compound  space group  case  theory  result
rhombohedral BiNbO6Sn2  R3  +4.5% [11-20] uniaxial strain, lateral dimensions fixed  LDA  hole mass (harmonic mean over directions) 0.655 m_e
AgZnAsO4  I-4  -  r2SCAN  theoretical smallest direct gap 1.910 eV